formula, symmetry, functional, result
ordered Zr0.25Ti0.75N, Pm-3m, r2SCAN, bulk elastic modulus 282 GPa
B2 Mg4 Sn1, C2/m, r2SCAN, density ρ 3.37 g/cm^3; signed distance to the hull of all other phases (positive above) 57 meV atom⁻¹; atomization energy per atom 3.34 eV atom⁻¹; density of states at the Fermi energy 0.29 per eV per atom
O6 U2 Zn1, P321, r2SCAN, average volume per atom 13.4 Å3/atom
Mn4Ni9Al3B2, R-3m, r2SCAN, density ρ 6.91 g/cm^3; signed distance to the hull of all other phases (positive above) 137 meV atom⁻¹; atomization energy per atom 4.65 eV atom⁻¹; density of states at the Fermi energy 0.38 per eV per atom
H2 Li2 P2 Zn3, P42/nmc, r2SCAN, magnetic moment 0.00 Bohr magnetons per atom
Ca1 Fe1 Mg1 Te3, Pmc21, r2SCAN, magnetic moment 0.00 Bohr magnetons per atom
Pt1 S2 Zn1, P42/mmc, r2SCAN+rVV10, average volume per atom 19.0 Å3/atom
C1 O6 Si2, I4/m, r2SCAN+rVV10, density ρ 2.23 g/cm^3; signed distance to the hull of all other phases (positive above) 28 meV atom⁻¹; atomization energy per atom 6.30 eV atom⁻¹